According to DFT (PBE), the copper cobalt nickel phosphide Cu3CoNi2P3 (Amm2, orthorhombic) ((010)-plane biaxial strain: -1.5%) (remark: doubtful) has a mean in-plane normal stress in the tension-positive convention of -2.873 GPa.

According to DFT (r2SCAN), Ti4Co7Ge3Si3 (R3m, rhombohedral) ((0001)-plane biaxial strain: -2%) has a mean in-plane normal stress in the tension-positive convention of -9.289 GPa.

According to DFT (LDA), ScInN2 (C2/m) (+2.25% biaxial strain in the (001) plane, other dimensions held) has a mean in-plane normal stress in the tension-positive convention of 10.37 GPa.

According to DFT (PBE), intermetallic RhCu3 (Cmmm, orthorhombic) ((001)-plane biaxial strain: +1.5%) (remark: doubtful) has a mean in-plane normal stress in the tension-positive convention of 3.594 GPa.

According to DFT (PBEsol), intermetallic Pt2AgCu5 (Cmmm, orthorhombic) (+1.5% biaxial strain parallel to (010), zero out-of-plane strain) has a mean in-plane normal stress in the tension-positive convention of 5.425 GPa.

At the DFT (PBEsol) level, ordered In1.5Ga0.5O3 (R3, rhombohedral) ((0001)-plane biaxial strain: -3%) shows a mean in-plane normal stress in the tension-positive convention of -10.94 GPa.

According to DFT (LDA), intermetallic Pt3Al7 (Im-3m, cubic) ((110)-plane biaxial strain: -1%) has a mean in-plane normal stress in the tension-positive convention of -1.966 GPa.

At the DFT (PBE) level, YTaO4 (P21) (+1.6% biaxial strain in the (001) plane) shows a mean in-plane normal stress in the tension-positive convention of 5.065 GPa.

At the DFT (PBE) level, monoclinic HfO2 (P21/c) (-0.75% biaxial strain in the (001) plane) shows a mean in-plane normal stress in the tension-positive convention of -3.104 GPa.

According to DFT (PBEsol), intermetallic NbRuCuAl (Pmmm, orthorhombic) ((001)-plane biaxial strain: +0.8%) (remark: doubtful) has a mean in-plane normal stress in the tension-positive convention of 3.295 GPa.

According to DFT (PBE), Cd7SSe2Te4 (Cm, monoclinic) (+1.6% biaxial strain parallel to (001), zero out-of-plane strain) has a mean in-plane normal stress in the tension-positive convention of 1.282 GPa.

According to DFT (PBE), Ni3Cu3Sn2 (Pmm2) (+1% biaxial strain in the (001) plane) (remark: doubtful) has a mean in-plane normal stress in the tension-positive convention of 1.653 GPa.

At the DFT (PBE) level, the tantalum lead sulfide TaPbS2 (P6_3/mmc, hexagonal) ((0001)-plane biaxial strain: -1.6%) shows a mean in-plane normal stress in the tension-positive convention of -3.176 GPa.

According to DFT (LDA), Ag2PdP2O7 (C2/c, monoclinic) ((010)-plane biaxial strain: +1%) has a mean in-plane normal stress in the tension-positive convention of 1.268 GPa.

At the rigid-ion Morse (force field) level, ordered Sn0.25Ge0.5Si0.25O2 (C2, monoclinic) ((100)-plane biaxial strain: -3%) shows a mean in-plane normal stress in the tension-positive convention of -0.359 GPa.

At the DFT (PBEsol) level, the molybdenum palladium nickel germanide MoPd2NiGe2 (P-4m2, tetragonal) (-2.4% biaxial strain parallel to (100), zero out-of-plane strain) shows a mean in-plane normal stress in the tension-positive convention of -10.60 GPa.